DFT results

We ran LAK on r²SCAN geometries on a Zn atom (bonded to 4 O; 2.81 Å from the defect) at an O vacancy (charge 0; the missing O was bonded to 3 Ga; nearest metals Ga at 1.6 Å, Ga at 1.7 Å, Ga at 2.1 Å, Zn at 2.8 Å and Ga at 3.0 Å) in amorphous gallium-zinc oxide (5:1 Ga:Zn) (remark: such values missed their lab check; a learned potential made the glass) and found that its ⁶⁷Zn NQCC (C_Q) is 17.4 MHz. We ran r²SCAN+rVV10 on the perovskite phase of LaLuO3 ((110) epitaxial film at a biaxial misfit strain of 0%, P-1 phase) (remark: not checked against measurements) and found that its CN_eff(Lu) is 6, its Δr_max(Lu) from the ideal site is 0.00 Å and its Δr_max(O) from the ideal site is 0.73 Å. When an O atom (bonded to 3 In; 2.74 Å from the defect) at interstitial H (charge +1; as a hydroxyl; nearest metals In at 2.6 Å, In at 2.6 Å, In at 2.6 Å, In at 2.7 Å and Zn at 2.8 Å) in amorphous In-Zn oxide (In:Zn = 2:1) is calculated with r²SCAN (remark: not checked against measurements; a learned potential made the glass; includes a lasting rearrangement of the glass; without the cell's charged background, about 0.2 eV higher per unit of positive charge; with the core hole its sign may differ), the ΔEB(O 1s, initial state) with respect to the pristine-film O average is -0.12 eV and the O 1s BE shift (initial state only, same atom, defective minus pristine) is -0.24 eV. When a complex of Ti at the Ga position and a vacant O site (Ti_Ga–Va_O) in monoclinic Ga2O3 (Ga site: 6-fold O coordination, mean distance 2.00 Å, O site: 4-fold Ga coordination, mean distance 2.01 Å, net moment 0 μB (q = +3) and 1 μB (q = +2)) is calculated with r²SCAN (remark: one charge is never the lowest (negative U); the pair isn't bound at some charges; the host also self-traps holes; such values missed their lab check), the emission linewidth at 0 K for hole capture by the +2 charge state is 0.55 eV.